NpNiRbS3 (space group P2_1/m) by r2SCAN+rVV10 → magnitude of the Ni spin magnetic moment with spin-orbit coupling 0.99 μB, magnitude of the Np spin magnetic moment with spin-orbit coupling 2.96 μB
K3YbS3O12 (space group Cc) by DFT (r2SCAN) → calculated direct band gap 0.90 eV, calculated energy gap including spin-orbit interaction 0.75 eV